DFT results

[r2SCAN ΔSCF on r2SCAN+rVV10 geometries] clean (-111)-oriented monoclinic ZrO2 surface, Cl atom (bonded to Ta, and to Zr of the surface; one of 2 alike) of intact adsorbed TaCl5, θ = 0.75 nm⁻² (remark: its lab check passed, but had no case like this): Cl 2p3/2 binding energy (referenced to the vacuum level of the adsorbate-free surface, calibrated to one measured line) = 203.86 eV
[r2SCAN ΔSCF on r2SCAN+rVV10 geometries] bare GaN(10-10), Cl atom (bonded to Si, and to Ga of the surface) of intact adsorbed SiMe3Cl, coverage 1.01 per nm² (remark: its lab check passed, but had no case like this; at best metastable, as a reacted form is lower): Cl 2p3/2 binding energy (referenced to the vacuum level of the adsorbate-free surface, calibrated to one measured line) = 205.42 eV
[r2SCAN ΔSCF on r2SCAN+rVV10 geometries] fluorinated wurtzite ZnO(10-10) (F coverage 11.9 nm⁻²), Cl atom (in AlCl2; bonded to Al; Cl-Al 2.08 Å) of reacted AlCl3 (split into AlCl2 (on F and O) and Cl (on Zn)), θ = 0.75 nm⁻² (remark: its lab check passed, but had no case like this; the surface is metastable, as it has a lower form; other products may be lower): Cl 2p3/2 binding energy (referenced to the vacuum level of the adsorbate-free surface, calibrated to one measured line) = 205.13 eV
[r2SCAN ΔSCF on r2SCAN+rVV10 geometries] bare amorphous HfO2, Cl atom (bonded to Hf of the surface) of reacted SiMe3Cl (split into C3H9Si (on O) and Cl (on Hf)), coverage 0.84 per nm² (remark: its lab check passed, but had no case like this; one small patch, and a learned potential made the glass; other products may be lower): Cl 2p3/2 binding energy (referenced to the vacuum level of the adsorbate-free surface, calibrated to one measured line) = 203.57 eV